We ran r²SCAN on Ta migration by the interstitial mechanism in W2N [I41/amd] (remark: not checked against measurements; the host's order may not be its lowest; the ideal crystal is unstable in this method) and found that its E_int − E_min, with E_int for the true interstitial and E_min for the lowest-energy form, on a host site is 1.17 eV.

We ran RPBE on r2SCAN geometries on W(i) migration in zirconium diboride (ZrB2) [#191] (remark: not checked against measurements) and found that its E_int − E_min, with E_int for the true interstitial and E_min for the lowest-energy form, on a host site is 0.31 eV.